Simulation summary

| formula | space group | functional | electronic permittivity by r2SCAN |
|---|---|---|---|
| P4Se5 | #4 | DFT (r2SCAN) | 6.55 |